Calculated properties

When CsGaH4 (Pnma) is calculated with r2SCAN meta-GGA, the Ga NQCC (absolute value) is 6.38 MHz and the highest pure quadrupole resonance frequency of gallium is 3.23 MHz.
We ran r2SCAN+rVV10 on La5Au2N2 (lanthanum gold nitride) (Ima2, no. 46) and found that its N_5d(E_F) of La in states/(eV·La atom) is 0.81, its N_4f(E_F) of La in states/(eV·La atom) is 0.070, its N_5d(E_F) of Au in states/(eV·Au atom) is 0.075 and its N_2p(E_F) of N in states/(eV·N atom) is 0.063.
When Sc2AsTe (R-3m, no. 166) is calculated with r2SCAN meta-GGA, the E_f is -1.51 eV/atom.
When LaPdGe3 (lanthanum palladium germanide) (P2/m, no. 10) is calculated with r2SCAN meta-GGA, the real permittivity ε′ at 633 nm is 4.4 and the imaginary permittivity ε″ at 633 nm is 19.
When La4ZnGaN (lanthanum zinc gallium nitride) (Cmcm, no. 63) is calculated with r2SCAN meta-GGA, the elastic stiffness constant C11 is 94.1 GPa, the elastic stiffness constant C12 is 41.0 GPa, the elastic stiffness constant C13 is 31.9 GPa, the elastic stiffness constant C22 is 97.4 GPa, the elastic stiffness constant C23 is 41.2 GPa and the elastic stiffness constant C33 is 94.1 GPa.
When Y2BiSb (I41/amd) is calculated with r2SCAN+rVV10, the absorptive part of the interband relative permittivity at 0.5 eV is 3.6, the absorptive part of the interband relative permittivity at 0.75 eV is 0.74, the absorptive part of the interband relative permittivity at 1 eV is 8.2, the absorptive part of the interband relative permittivity at 1.25 eV is 15, the absorptive part of the interband relative permittivity at 1.5 eV is 14 and the absorptive part of the interband relative permittivity at 2 eV is 12.
When Zr2C (zirconium carbide) (R-3m, no. 166) is calculated with r2SCAN meta-GGA, the number of 4d electrons per zirconium atom in filled states is 2.9, the occupied Zr 4d band center relative to the Fermi level is -2.23 eV, the number of 2p electrons per carbon atom in filled states is 3.3 and the occupied C 2p band center relative to the Fermi level is -3.36 eV.
We ran r2SCAN meta-GGA on Zr3Rh2PdAl3 intermetallic (P-62m, no. 189) and found that its elastic stiffness constant C11 is 233 GPa, its elastic stiffness constant C12 is 99.9 GPa, its elastic stiffness constant C13 is 138 GPa, its elastic stiffness constant C33 is 181 GPa and its elastic stiffness constant C44 is 84.5 GPa.